Simulation summary

## an α-In2Se3-type monolayer of GaInSe2Te (Se-Ga-Te-In-Se from the bottom), the polar form is the one with its fourfold metal below, in a form with one fourfold metal, as in the polar form, but sheared, on its own relaxed lattice
DFT (LDA) results
remark: not checked against measurements; rough, as the gap is nearly or fully closed; the gap closes away from the polar form, so it's sensitive to the k-mesh
total-energy difference E − E(polar): -1.54 meV per 5-atom cell

## single quintuple layer of In2S2Se in the α-In2Se3 type with S-In-S-In-Se atomic sheets from the bottom, polar form = the one with the fourfold metal at the bottom, this one polar too but AbBaC-stacked, with the cell kept at the polar form's
DFT (LDA) results
remark: not checked against measurements
total-energy difference E − E(polar): 8.27 meV per 5-atom cell

## α-In2Se3-type monolayer of AlGaSe3 (Se-Al-Se-Ga-Se from the bottom), energy zero: polar form, fourfold metal down, structure: AbCaB, sixfold metals, middle anion centred, lattice of the polar form
DFT-PBEsol results
remark: not checked against measurements
total-energy difference E − E(polar): 53.52 meV per 5-atom cell

## α-In2Se3-structured GaInSeTe2 monolayer ordered Te-Ga-Se-In-Te from its bottom face, energy zero: polar form, fourfold metal down, structure: AbCaB, sixfold metals, middle anion centred, lattice of the polar form
HSE06 on r2SCAN+rVV10 geometries results
remark: not checked against measurements
total-energy difference E − E(polar): 882.10 meV per 5-atom cell